[DFT-PBE] BeZn3S4 (P-43m): static relative permittivity = 8.9